Calculated properties

When a single Mo adatom on one layer of pseudomorphic Pd on Cu(100) is calculated with r2SCAN+rVV10 (remark: this method missed its lab check on metal adatoms; probably depends on the cell's size; functionals disagree on its spin; the added element's arrangement is assumed; one such structure, met by chance), the atomic adsorption energy with respect to the isolated atom, once incorporated into or reconstructing the surface is -4.971 eV.